Computed values

When V_N–Ge_Al in AlN (charge state -3, total spin 1/2, point group approx. Cs) is calculated with HSE, the integrated spin density summed over all Al sites is 0.27 electrons, the integrated spin density summed over all Ge sites is 0.39 electrons and the integrated spin density summed over all N sites is 0.34 electrons.